Simulation summary

Formula	Symmetry	Method	Result
Ag5Ge	No. 65	DFT-r2SCAN	avg. Bader charge (Ag) 0.00 e; avg. Bader charge (Ge) 0.00 e
CeNiNpO6	P-31c	r2SCAN+U	ΔE_hull 51 meV/atom; mass per unit volume 7.33 g cm⁻³
RbNaTl2Br8	I-4	r2SCAN+rVV10	avg. Bader charge (Rb) 0.84 e; avg. Bader charge (Na) 0.90 e; avg. Bader charge (Tl) 1.12 e; avg. Bader charge (Br) -0.50 e
Ni5Ge	No. 65	DFT-r2SCAN	nickel 3d density of states at the Fermi energy per eV per nickel atom 0.89; germanium 4s density of states at the Fermi energy per eV per germanium atom 0.076; germanium 4p density of states at the Fermi energy per eV per germanium atom 0.19
Bi10Se3	No. 166	r2SCAN+rVV10	avg. Bader charge (Bi) 0.24 e; avg. Bader charge (Se) -0.78 e
Hf3Zr3IrSb2	No. 189	DFT-r2SCAN	incompressibility 131 GPa
Sc2MgZrC	P4/mmm	DFT-r2SCAN	mean atomic volume 19.5 Å³/atom
ordered GeSe1.5S0.5	No. 8	GW (G0W0 from r2SCAN)	calculated VBM–CBM gap 2.65 eV